Formula & Symmetry & Functional & Bulk modulus [GPa] \\
\hline
cubic NbAgCu$_4$ & F-43m, No. 216 & PBEsol & 176 \\
cubic Pt$_4$Al$_3$Ga & Im-3m, No. 229 & PBEsol & 201 \\